Calculated properties

* Pt<sub>4</sub>Ge<sub>3</sub>Bi<sub>2</sub>Te<sub>3</sub> in R3, rhombohedral: r2SCAN+rVV10 density 11.40 g/cm³, cohesive energy 4.49 eV/atom, states at Fermi level 0.063 per eV per atom